Calculated properties

single Mn atom on suspended single-layer 1H-WS₂ with one V_S in the top face, initial adsorption site, atom arriving from below / r2SCAN+rVV10 / q_Bader(Mn): 0.79 e / μ_Mn (Hirshfeld): 5.43 μ_B / total magnetic moment: 5 μ_B / shortest Mn–S interatomic distance: 2.55 Å
one Mn atom on defect-free freestanding single-layer 1T-HfSe₂, adsorbed state, relaxed / r2SCAN+rVV10 / q_Bader(Mn): 0.93 e / μ_Mn (Hirshfeld): 4.06 μ_B / total magnetic moment: 3 μ_B / shortest Mn–Se interatomic distance: 2.38 Å / shortest Mn–Hf interatomic distance: 3.14 Å
TiSi₂ (Fddd), Mn_Ti / DFT-r2SCAN / Mn Bader charge: 0.34 e / Mn site moment, m(Mn): 2.32 μ_B / Ω_rel: -5.7 Å3 / d_min(Mn-Si): 2.50 Å / d_min(Mn-Ti): 3.20 Å
ScAl₃ (Pm3̄m), manganese on an aluminum site at a coherent twin boundary (CTB) on (111) / DFT-r2SCAN / Bader charge on Mn at the site closest to the fault plane: -0.43 e / d_min(Mn–X) at the site nearest the fault plane, X = any neighboring atom: 2.739 Å / QTAIM charge of Mn at a site remote from the fault: -0.37 e / shortest interatomic distance to Mn at a site far from the fault: 2.831 Å / relaxation volume far from the fault: 0.8 Å3
one Mn atom on free-standing monolayer h-BN with a Stone-Wales defect, where it lands from below / r2SCAN+rVV10 (remark: the atom heals the defect) / q_Bader(Mn): 0.05 e / μ_Mn (Hirshfeld): 5.02 μ_B / total magnetic moment: 5 μ_B / shortest Mn–B interatomic distance: 3.73 Å / shortest Mn–N interatomic distance: 3.74 Å
Mo (Im3̄m), manganese on a molybdenum site at a coherent twin boundary (CTB) on (112) / DFT-r2SCAN / Bader charge on Mn at the site closest to the fault plane: 0.23 e / d_min(Mn–X) at the site nearest the fault plane, X = any neighboring atom: 2.749 Å / QTAIM charge of Mn at a site remote from the fault: 0.26 e / shortest interatomic distance to Mn at a site far from the fault: 2.743 Å / relaxation volume far from the fault: -1.7 Å3
Ru (P6₃/mmc), Mn substituting for Ru at the I2 intrinsic stacking fault on (0001) / DFT-r2SCAN / Bader charge on Mn at the site closest to the fault plane: 0.72 e / d_min(Mn–X) at the site nearest the fault plane, X = any neighboring atom: 2.666 Å / QTAIM charge of Mn at a site remote from the fault: 0.69 e / shortest interatomic distance to Mn at a site far from the fault: 2.644 Å / relaxation volume far from the fault: -0.3 Å3
BAs (F4̄3m), manganese on a boron site at a coherent twin boundary (CTB) on (111), rotational twin, defect charge q = -1 / DFT-r2SCAN / Bader charge on Mn at the site closest to the fault plane: 0.79 e / d_min(Mn–X) at the site nearest the fault plane, X = any neighboring atom: 2.311 Å / QTAIM charge of Mn at a site remote from the fault: 0.79 e / shortest interatomic distance to Mn at a site far from the fault: 2.308 Å
one Mn atom on free-standing pristine monolayer InSe, where it lands / r2SCAN+rVV10 / q_Bader(Mn): 0.77 e / shortest Mn–Se interatomic distance: 2.68 Å
Ag (Fm3̄m), Mn substituting for Ag at an intrinsic stacking fault (ISF) on (111) / DFT-r2SCAN / Bader charge on Mn at the site closest to the fault plane: 0.81 e / d_min(Mn–X) at the site nearest the fault plane, X = any neighboring atom: 2.888 Å / QTAIM charge of Mn at a site remote from the fault: 0.81 e / shortest interatomic distance to Mn at a site far from the fault: 2.887 Å / relaxation volume far from the fault: -1.1 Å3